DFT results

| formula | symmetry | case | method | remark | result |
|---|---|---|---|---|---|
| MgZnS2 | Pnma | - | PBEsol | - | energy of formation -1.1 eV per atom |
| Ba2RuFeO6 | Fm-3m | point defect Os_Fe, 1 in every 4 substituted | r2SCAN | not the ground state; doubtful | density of states within about 0.4 eV of the Fermi level 0.286 states/eV per atom; spin polarisation near the Fermi level -46.80 %; net spin moment of the cell 22.23 μB; largest spin moment on one atom 3.930 μB |
| SrMgAg(100) slab | Pnma | 7.7 Å thick film | r2SCAN | - | mean distance to the nearest neighbour 2.917 Å; distance between the film's outermost nuclei 6.632 Å; shortest distance between two atoms 2.696 Å |
| Mg2Cd2Hg4Te7Se | I4mm | - | PBEsol | - | energy of formation -0.3 eV per atom |
| CsCl-type RhIn | Pm-3m | Mn substituting for Rh, 1 in 16 | MACE-MPA-0 (machine-learned potential) | - | substitution energy 1.4 eV |
| monoclinic lanthanum vanadate | - | point defect Lu_V, 1 in every 4 substituted | r2SCAN | - | net spin moment of the cell 2 μB; largest spin moment on one atom 0.923 μB |
| ScMoO2(11-20) slab | R-3m | 6.0 Å thick film | r²SCAN+rVV10 | - | work function 1.9 eV |
| Rh4CuNiAl6 | C2/m | - | HSE06 | doubtful: the cells may differ in a second way, such as a distortion that only some of them made, so their differences needn't come from the stated change | density of states within about 0.4 eV of the Fermi level 0.254 states/eV per atom |
| BaSrZn2 | R3m | neutral Ba-on-Sr antisite, 28-atom cell | PBEsol | - | density of states within about 0.4 eV of the Fermi level 0.957 states/eV per atom |
| Ga6PAs4Sb | Pmm2 | point defect Si_As (site 3 of 4), 1 in every 8 substituted | PBEsol | - | substitution energy 1.3 eV |
| Ti2Nb2C3 | C2/m | - | PBEsol | - | volume 12 Å³ per atom |
| Nb5Se4 | I4/m | Mo substituting for Nb (7-fold site), 1 in 15 | PBEsol | - | density of states within about 0.4 eV of the Fermi level 0.570 states/eV per atom |
| Sr2Zn4AlSn3 | P-4m2 | - | HSE06 | - | volume 24 Å³ per atom |
| Y2Ag2Ga3 | C2/m | - | r2SCAN | - | lattice constant a 10.65 Å; lattice constant b 4.390 Å; lattice constant c 6.626 Å; density 7.110 g/cm³; mean distance to the nearest neighbour 2.724 Å; β of the conventional cell 114.6 ° |
| Sr2HFCl2 | P-4m2 | point defect S_Cl, 1 in every 16 substituted | HSE06 | doubtful: two programs disagree under PBEsol | largest spin moment on one atom 0.732 μB |
| fluorite-type PtSn2 | - | point defect Sb_Sn, 1 in every 16 substituted | OFR2 | doubtful: it includes the strain energy of another functional's geometry | substitution energy 0.5 eV |